DFT results

crystal	method	remark	result
single copper adatom at an A-type step, with its square microfacet, on Zn(0001)	transition-state theory on r2SCAN+rVV10	this method missed its lab check on barriers; the adatom is metastable, as it's lower once it enters or rearranges the surface	jump rate per path parallel to the step at its foot, 25 °C 1.7e+06 s⁻¹; jump rate per path parallel to the step at its foot, 100 °C 3.1e+07 s⁻¹; jump rate per path parallel to the step at its foot, 250 °C 8.9e+08 s⁻¹; jump rate per path parallel to the step at its foot, 400 °C 5.6e+09 s⁻¹
single magnesium adatom at an A-type step, with its square microfacet, on Cu(111)	transition-state theory on r2SCAN+rVV10	this method missed its lab check on barriers	jump rate per path parallel to the step at its foot, 25 °C 7.6e+09 s⁻¹; jump rate per path parallel to the step at its foot, 100 °C 2.6e+10 s⁻¹; jump rate per path parallel to the step at its foot, 250 °C 1.1e+11 s⁻¹